Calculated properties

At the r2SCAN level, B on Si's site next to interstitial F in alpha-quartz SiO2 (P3221) (charge -1, C1 symmetry, local vibrational mode: the 4th highest of 4, in a phonon gap) (remark: its lab check passed, but had no case like this; may lie within the host's longitudinal optical band) shows a harmonic frequency of 912 1/cm and a mode wavenumber in the harmonic approximation (defect B as B-10 rather than B-11) of 919 1/cm.
According to r2SCAN+rVV10, the band of the rock of GeH3 bonded to Ge (2 modes per cell) at the reacting site after the step GeH4(g) → GeH3* + H* (at the two atoms of one dimer (bare Ge and bare Ge)) on otherwise H-passivated Si(001)-(2×1) surface (2.4 nm² per periodic cell) (remark: the product may have lower forms) has an intensity-weighted centroid of the harmonic frequencies of 456 1/cm and a harmonic wavenumber after deuteration (H → D) of 334 1/cm.